Simulation summary

[r²SCAN] Sr2Au (Pnnm, no. 58): longest distance from Sr to its first shell of neighbours = 3.141 Å
[HSE] Sr2CrNbO6 (C2/m, no. 12), uniaxial strain ε = +1% along [010] (remark: not the ground state): longest distance from Sr to its first shell of neighbours = 2.962 Å, mean transverse strain = -0.234 %